Fe4NiBi2 (space group #140); DFT (PBE); volume 16.9 Å³ per atom
ScGa2AlO6 (space group #187); hybrid DFT (HSE06); calculated smallest direct gap 4.354 eV
La2AgZnSb4 (space group #115), -3% (001) biaxial strain; LAK; density of states within about 0.2 eV of the Fermi level 0.197 states/eV per atom
NaScF4 (space group #174), (11-20)-plane biaxial strain: +2%, cell clamped out of plane; DFT (r2SCAN); energy relative to the unstrained cell 5.155 meV/atom; mean in-plane stress, positive in tension 4.369 GPa
CaZnZr2O6 (space group #123); MACE-MPA-0 (machine-learned potential) (remark: without LO-TO splitting); highest zone-center phonon frequency 748 cm⁻¹
Li4Ti2PbSiO10 (space group #115); DFT (PBEsol); volume 11.2 Å³ per atom
Mg2CdHgTe4 (space group Cm), +0.75% biaxial strain in the (001) plane; DFT (PBEsol); hole mass (harmonic mean over directions) 0.221 m_e; energy relative to the unstrained cell 0.541 meV/atom; mean in-plane stress, positive in tension 0.356 GPa
Na2H2PCl (space group Pm); PBE+SOC (remark: doubtful: it includes the strain energy of another functional's geometry); formation energy -0.69 eV per atom
InGaAlP3 (space group #156); DFT (PBEsol); transverse speed of sound in a polycrystal 3.295 km/s; elastic Debye temperature 390.2 K
Sr4FeWO8 (space group #65); PBE+U; net magnetic moment 0.00 μB per atom
HfTa2C3 (space group #63); PET-MAD-S 1.6 (machine-learned potential); bulk modulus 245 GPa
ZrSi3C2Ge2 (space group Cm); MACE-MPA-0 (machine-learned potential); shear modulus (Hill average) 38.56 GPa; Young's modulus (Hill average) 102.4 GPa; Poisson's ratio (Hill average) 0.328; longitudinal speed of sound in a polycrystal 5.625 km/s; transverse speed of sound in a polycrystal 2.845 km/s; elastic Debye temperature 384.9 K
HfZr2O6 (space group #164); DFT (LDA) (remark: doubtful: it includes the strain energy of another functional's geometry); formation energy -3.85 eV per atom
Ca2AgInO4 (space group #123); DFT (PBE) (remark: without LO-TO splitting); highest zone-center phonon frequency 783 cm⁻¹
ordered Sn0.5Si1.5GeC (space group #25); MACE-MPA-0 (machine-learned potential) (remark: doubtful: it relaxed to a cell whose proportions differ from the given one's by over 8%); shear modulus (Hill average) 26.63 GPa; Young's modulus (Hill average) 72.57 GPa; Poisson's ratio (Hill average) 0.362; longitudinal speed of sound in a polycrystal 5.144 km/s; transverse speed of sound in a polycrystal 2.389 km/s; elastic Debye temperature 314.3 K
Rh2ZnGe3 (space group Fmm2); PET-MAD-S 1.6 (machine-learned potential); shear modulus (Hill average) 44.91 GPa; Young's modulus (Hill average) 121.1 GPa
CdZnO2 (space group R3m), at 6 GPa; DFT (PBEsol); lattice constant a 3.300 Å; lattice constant c 16.90 Å; density 6.558 g/cm³; mean distance to the nearest neighbour 1.989 Å; shortest distance from O to its first shell of neighbours 1.911 Å; longest distance from O to its first shell of neighbours 2.156 Å
Hf5ZrN6 (space group #187), at a pressure of 4 GPa; DFT (r2SCAN); volume 11.4 Å³ per atom
CaMg2Sb2 (space group #164), +2.4% axial strain along [1-100] at fixed cross-section; DFT (PBEsol); hole mass (harmonic mean over directions) 0.200 m_e; energy relative to the unstrained cell 3.992 meV/atom; uniaxial stress, positive in tension 1.881 GPa
AlTa (space group #156); TPSS; density of states within about 0.2 eV of the Fermi level 0.718 states/eV per atom
CdMnSe2 (space group Cm), +1.5% uniaxial strain along [001]; DFT (PBEsol); lattice constant a 7.190 Å; lattice constant b 4.180 Å; lattice constant c 7.348 Å; density 5.210 g/cm³; mean distance to the nearest neighbour 2.521 Å; shortest distance from Cd to its first shell of neighbours 2.615 Å
NaCrSe2 (space group #166), -1.5% axial strain in the [1-100] direction; DFT (PBEsol); largest spin moment on one atom 2.785 μB; energy relative to the unstrained cell 1.394 meV/atom; uniaxial stress, positive in tension -1.364 GPa [experiment: unstrained NaCrSe2 (R-3m): ordered moment = 2.3 μB (for Cr, neutron diffraction)]
AlSc3O6 (space group #146), -1.5% axial strain in the [0001] direction; DFT (PBE); hole mass (harmonic mean over directions) 1.247 m_e; energy relative to the unstrained cell 1.758 meV/atom; uniaxial stress, positive in tension -3.221 GPa
Sn2Si4C3Ge3 (space group P3m1), +2.4% biaxial strain in the (0001) plane; rev-vdW-DF2; volume 18.2 Å³ per atom